r²SCAN predicts that Pt2Ge3 (P21/m) has a real part of the relative permittivity at 633 nm of -1.1 and an optical dielectric constant (imaginary part, 633 nm) of 21.

r²SCAN gives tetragonal AlNiCu2 (P4/mmm) a nearest-neighbour Cu–Cu distance of 2.50 Å and a NN Ni–Al separation of 2.50 Å.